DFT results

Hf [P63/mmc], C trapped at a vacancy, vacancies in equilibrium, under 1 bar each of CH4 and H2, if no compound forms
functional: r2SCAN+rVV10 on rescaled r2SCAN geometries
remark: not checked against measurements; a site further from the vacancy may bind it more
log₁₀ ceq (dissolved C atoms per host atom, T = 100 °C): -12.9
log₁₀ ceq (dissolved C atoms per host atom, T = 400 °C): -4.5

carbon [#227], substitutional B atom adjacent to a substitutional N atom (B_C–N_C), charge -1, spin 1/2, about Cs symmetry, nucleus: C with 4 C at 1.48 to 1.55 Å, 1.48 Å from the atom with the most spin
functional: HSE06 hybrid DFT
isotropic ¹³C hyperfine coupling constant: -21.4 MHz
¹³C anisotropic hyperfine parameter b (A∥ = a + 2b): 0.85 MHz
net spin within the atom's Voronoi cell: -0.003 electrons
spin-up minus spin-down s occupation in the atom's PAW sphere: -0.003 electrons
p contribution to the site's PAW-sphere spin magnetisation: -0.016 electrons

oxidation of the Ge–Sn bond in the GeSn cluster model GeF3-SnH3 by HO2⁻ in water, multistep oxidation in 1 M etchant with 3 extra explicit solvent waters
functional: PBE0-D3(BJ)/SMD//B3LYP-D4
remark: this method missed its lab check; no saddle was found, so a constrained structure stands in for it
free energy of the second transition state (formation of the Ge–O bond) relative to the isolated reactants at 25 °C: 33.1 kJ/mol

rutile GeO2 [P42/mnm], Co on Ge's site, net spin 0 μB at charge -1 and 1 μB at charge -2, in a metastable form at charge -2
functional: DD-r2SCAN
remark: a lower electronic state was found; such values missed their lab check
FWHM at 0 K of the luminescence from hole capture by a centre of charge -2: 0.69 eV

splitting of surface-bound NbBr5 into adsorbed NbBr4 and one bromine adatom on the silicon-terminated (10-12) face of NbSi2 precovered with 16.9 niobium atoms per square nanometer, simulation cell of 1.53 nm² in the surface plane
functional: optB88-vdW//rev-vdW-DF2
remark: the same calculation in rev-vdW-DF2 missed its lab check on clean surfaces' barriers; the surface itself rearranges; counts from the reactant's rearranged layer; the layer is metastable; the clean surface was searched harder than the layer; only an estimate, as no saddle converged; the clean surface's value is doubtful
transition-state energy relative to that on the clean surface, both referenced to the gas phase: -4.06 eV

BN [F-43m], interstitial Ti, neutral, 1e20 defects/cm³, 300 K, relaxation-time approximation
functional: PBEsol (partly with r2SCAN force constants) + T-matrix and Boltzmann transport
remark: the same calculation in r2SCAN missed its lab check; from a small supercell, whose images affect the defect strongly
cut-off frequency below which phonon modes account for 50% of the lattice heat conduction: 4.8 THz
phonon MFP at 50% thermal conductivity accumulation: 570 nm

amorphous In-Ga-Zn oxide (In:Ga:Zn = 2:3:1), Ga atom (bonded to 5 O at 1.87 to 2.15 Å), defect-free, quenched sample 7
functional: r2SCAN meta-GGA
remark: such values missed their lab check; a learned potential made the glass
⁷¹Ga quadrupolar coupling constant C_Q: 29.7 MHz
electric field gradient asymmetry parameter: 0.26

amorphous In-Ga-Zn oxide (In:Ga:Zn = 1:4:1), O atom (bonded to 1 In and 2 Ga; 1.81 Å from the defect) at interstitial H (charge -1; as a hydroxyl; nearest metals Zn at 2.4 Å, Ga at 2.5 Å, Zn at 2.6 Å, Ga at 2.6 Å and In at 3.1 Å)
functional: HSE06 on r2SCAN geometries
remark: such values missed their lab check; a learned potential made the glass; metals trap two of the electrons, and in HSE06 such forms are almost never as stable as charge +1; includes a lasting rearrangement of the glass
oxygen-17 quadrupolar coupling C_Q: -3.75 MHz

amorphous In-Ga-Zn oxide (In:Ga:Zn = 1:1:2), In atom (with a share of the trapped electrons; neighbours O at 2.14, 2.24, 2.25 and 2.50 Å; nearest metal Zn at 2.92 Å; 3.23 Å from the defect) at interstitial H (charge -1; as a hydroxyl; nearest metals Zn at 2.4 Å, Zn at 2.5 Å, Zn at 2.5 Å, Ga at 2.5 Å and Zn at 2.9 Å)
functional: LAK on r2SCAN geometries
remark: such values missed their lab check, which had only other elements; a learned potential made the glass; it may ionize in a larger cell; metals trap two of the electrons, and in HSE06 such forms are almost never as stable as charge +1
indium-115 quadrupolar coupling C_Q: -286 MHz
electric field gradient asymmetry parameter: 0.28

aminated monoclinic HfO2(001), with 3.8 bridging NH2 and 3.8 bridging OH per nm², band of the bend of OH bonded to two Hf and Mo (the higher in wavenumber of 2 such; one mode per cell) at the reacting site after the step N-H* + MoO2Cl2 → N-MoO2Cl* + HCl, 1.1 nm² cell
functional: r2SCAN+rVV10
remark: not checked against measurements; the product may have lower forms
integrated IR absorption intensity per cell, polarised along the surface normal: 0.4 km/mol

rutile TiO2 with 1 Zn for Ti and 1 interstitial Zn in 16 formula units, lowest arrangement found, stress-free, space group Cm, the ideal rutile cell's axes a ≤ b
functional: PBEsol on r2SCAN+rVV10 geometries
remark: not checked against measurements; the rutile cell can't hold a distortion that may lower it
site-averaged aa component of the O Born effective charge tensor: -2.86 e
mean Born charge of oxygen in the b direction: -2.90 e
average Born effective charge of O along the c axis: -3.51 e

pristine Rh(111), band of the antisymmetric Si-C stretch of CH3 bonded to Si (mixed with the rock of CH3 bonded to Si; 2 modes per cell) at the reacting site after the step SiMe3(NMe2) → SiMe3* + NMe2*, lateral cell size 1.0 nm²
functional: r2SCAN+rVV10
remark: such values missed their lab check in r2SCAN+rVV10; the product may have lower forms
harmonic wave number of the lowest-energy mode in the band: 651 cm^-1
upper end of the band's harmonic frequency range: 672 cm^-1